Compound, Space group, System, Functional, Remark, Highest Γ-point phonon frequency [1/cm]
Al2MgSe4, I-4, -, DFT (PBEsol), without LO-TO splitting, 371
dolomite-type MgSrC2O6, -, -, r²SCAN+D4, without LO-TO splitting, 1458
TaFeF6, Fm-3m, -, PET-OMat-S (machine-learned potential), without LO-TO splitting, 650
BiInCdMg, Pmmm, -2.4% uniaxial strain parallel to [001], MACE-MPA-0 (machine-learned potential), doubtful: it relaxed to a cell whose proportions differ from the given one's by over 8%; without LO-TO splitting, 150